First-principles data

Compound; Space group; Case; Theory; Remark; Result; experimental value
orthorhombic Li2 O2 Pd1; Immm, No. 71; uniaxial ε_[010] = -2.25%, ε⊥ = 0; GGA-PBEsol; -; "E_strain 2.981 meV per atom; uniaxial tensile stress (negative in compression) -3.647 GPa"; -
AlB2N2P; Cm; -0.5% uniaxial strain along [001]; PBE+D3(BJ); -; "lattice parameter along the a axis 10.82 Å; b-axis length 2.903 Å; lattice parameter c 4.824 Å; mass per unit volume 2.380 g/cm3; average nearest-neighbor distance ⟨dNN⟩ 1.591 Å; min. Al–1NN distance 1.792 Å"; -
orthorhombic Ge1 Nb2 Si7 Ti6; Pmmm, No. 47; -; PET-MAD-S 1.6 (machine-learned potential); -; heat of formation -0.46 eV per atom; -
Janus SnSSe; -; -; DFT-LDA; -; atomic volume 23.3 Å^3/atom; -
orthorhombic O3 Pb1 Rb2; Cmcm, No. 63; +1.6% uniaxial strain parallel to [100]; SevenNet-0 (machine-learned potential); -; "E_strain 0.874 meV per atom; uniaxial tensile stress (negative in compression) 0.773 GPa"; -
hexagonal Al1 B5 N6; P-62m, No. 189; -; GFN1-xTB (tight binding); -; atomic volume 10.4 Å^3/atom; -
rhombohedral Li2 Nb1 Os1 S6; R-3, No. 148; -; MACE-MPA-0 (machine-learned potential); -; "shear modulus (VRH average) 25.25 GPa; E_Hill 66.38 GPa; stiffness matrix element C11 89.20 GPa; stiffness matrix element C12 33.04 GPa; stiffness matrix element C13 49.59 GPa; stiffness matrix element C33 100.9 GPa"; -
cubic Co; Fm-3m, No. 225; -; r2SCAN meta-GGA; -; magnetic moment 1.82 μ_B/atom; saturation moment per atom 1.74 μB (fcc, saturation magnetization)
rhombohedral Mg1 Ni1 O6 Ti2; R3, No. 146; -; PW91; doubtful: it includes the strain energy of another functional's geometry; heat of formation -2.63 eV per atom; -
R8 Ge; -; +1% (0001) biaxial strain; GGA-PBE; -; "N(E) within ~0.2 eV of EF 0.144 states/eV per atom; E_strain 1.826 meV per atom; mean biaxial stress (tension positive) 1.269 GPa"; -
orthorhombic Cr1 Cu2 F7 Ni1; Imma, No. 74; -; r2SCAN meta-GGA; -; magnetic moment 0.10 μ_B/atom; -
monoclinic Mo1 S2 Se6 W3; Pm, No. 6; -; PBE+D3(BJ); -; "lattice parameter along the a axis 5.622 Å; b-axis length 3.249 Å; lattice parameter c 12.66 Å; mass per unit volume 8.515 g/cm3; average nearest-neighbor distance ⟨dNN⟩ 2.468 Å; ∠(a, c) of the conventional cell 90.01 °"; -